Calculated properties

w-ZnS:Mg with Mg at 50% of cation sites (stress-free, Zn₂₄Mg₂₄S₄₈ SQS supercell, one configuration, monodomain) was studied in PBEsol (remark: not checked against measurements), where its stiffness coefficient C11 equals 101 GPa, its stiffness coefficient C12 equals 54 GPa, its stiffness coefficient C13 equals 46 GPa, its stiffness coefficient C33 equals 108 GPa and its stiffness coefficient C44 equals 21 GPa. An H atom (of a hydroxyl; nearest O at 0.973 and 1.98 Å; its O has Ga at 2.05 Å (which has 6 O), In at 2.15 Å (6 O)) at interstitial H (charge +1; as a hydroxyl; nearest metals Ga at 2.2 Å, In at 2.6 Å, In at 3.0 Å, Ga at 3.1 Å and In at 3.2 Å) in amorphous In-Ga oxide (In:Ga = 3:1) was studied in LAK on r2SCAN geometries (remark: such values missed their lab check, which had only other elements; a learned potential made the glass), where its ²H quadrupole coupling constant C_Q equals 0.274 MHz and its EFG tensor asymmetry equals 0.07. Within ωB97M-V/C-PCM//B3LYP-D4 with no outer waters and a literature proton hydration energy, the aqueous equilibrium [MoO(OH)3(H2O)] + HSO4⁻ + H⁺ ⇌ [MoO(SO4)(OH)(H2O)3] (ligand, in any protonation state: sulfate) (remark: not checked against measurements, and ωB97M-V/SMD's mean absolute error on binding constants is 9.3 log units) is found to have a log K at 25 °C of -1.3. Within PBEsol, wurtzite ZnO with Li on 4.17% of the cation sites and Y on 4.17% of the cation sites (stress-free, one quasi-random Zn44Li2Y2O48 cell, uniform polarization reversal through the layered hexagonal structure) (remark: not checked against measurements) is found to have a ferroelectric switching barrier of 98.3 meV per formula unit, a ΔE between final and initial polarization states, E_final − E_initial, with dopants kept on their original sites of -0.1 meV per formula unit and a half of the polarisation reversal 2P_s along the c-axis of 82.1 μC/cm². zinc on the silicon site near the interface of a-SiO₂ on a-InGaZnO₄ (5.3 Å from interface 1 in a-SiO₂, coordinated by 4 O) was studied in HSE06 (remark: one site in one model; this method missed its lab check), where its A_iso(17O) of the atom with the highest spin population, q = -1 equals -25.5 MHz. Within DD-PBE0 on HSE06 geometries, the Bi_Ge-C_Ge associate in Ge-I (at the measured lattice, charge 0, spin 1/2, about C3v symmetry, nucleus: Ge with 4 Ge at 2.45 Å, 8.37 Å from the atom with the most spin, mean of 3 alike) is found to have a site spin magnetisation (Voronoi-cell integration) of 0.015 electrons. A Zr_Al center in ordered Ga₀.₈₇₅Al₀.₁₂₅As (#216) (chemically ordered alloy) was studied in r2SCAN with HSE06 band edges (remark: a further charge may be stable; this method missed its lab check), where its highest thermodynamically stable charge state equals 1 e and its minimum stable charge q_min equals 0.00 e. Sn on Al's site at the threading screw (c-type) dislocation in AlN (P63mc) (Burgers vector [0001], line along [0001], lowest core structure found, one defect per 10.0 Å of line) was studied in r2SCAN, where its shortest interatomic distance to Sn at the core in charge state +1 equals 2.18 Å, its q_Löwdin(Sn) at the dislocation core, defect charge q = +1 equals 1.44 e, its distance r from the core center, most stable site, charge state +1 equals 1.9 Å and its excess Voronoi volume, in the undecorated dislocation core, of the lowest-energy site for defect charge +1 equals 18.8 %. Within PBEsol ΔSCF on r2SCAN geometries, an O atom (bonded to 4 Al at 1.78 to 2.16 Å; 5.2 Å into the amorphous Al2O3 from the electrode's outer plane) in a stack of amorphous Al2O3 between TaN(001) electrodes (remark: atoms' shifts narrowly missed their lab check; one small model of the interface; the stack has a lower, rebuilt form; the shift's zero is unsure by a few tenths of an eV) is found to have a ΔE_B(O 1s) relative to the a-Al₂O₃ average taken 3–5.5 Å from the metal electrode of 0.54 eV, an initial-state contribution to the O 1s core-level shift relative to the mean line in the amorphous Al₂O₃ at 3 to 5.5 Å from the metal of 0.45 eV and an O 1s final-state shift vs. the mean BE in a-Al₂O₃ at 3–5.5 Å from the metal of 0.09 eV. the reaction cyclo[C(CH2CO)CHCHCHCH]* → cyclo[C(CH2C)CHCHCHCH]* + O* on Ir(100) was studied in r2SCAN+rVV10//rev-vdW-DF2 (remark: the same calculation in rev-vdW-DF2 missed its lab check), where its activation barrier relative to the adsorbed reactant equals 0.88 eV. Within r2SCAN+rVV10, the short-circuited TiN(111)/wz-Al₀.₆₇Sc₀.₃₃N(0001)/TiN(111) heterostructure with each electrode terminated by its Ti plane (8 cation monolayers, minority cation in zigzag chains, rock-salt TiN adapted to the film's in-plane lattice, sharp single-domain model, top contact with its interfacial metal plane replaced by W, polarization pointing from the bottom interface toward the top) (remark: not checked against measurements; the electrode is strained by up to 5.6%; an electrode reconstructed) is found to have a ΔΦ_Bn at the top interface vs. the unmodified interface of -0.33 eV. Within r2SCAN on HSE06 geometries, the N_O-Y_Ge associate in alpha-quartz GeO₂ (#152) (charge +1, spin 1/2, about C1 symmetry, nucleus: Ge with 4 O at 1.70 to 1.84 Å, 2.73 Å from the atom with the most spin) (remark: a lower, rearranged state exists) is found to have a ⁷³Ge quadrupolar coupling constant of -34.7 MHz and a site spin magnetisation (Voronoi-cell integration) of 0.001 electrons.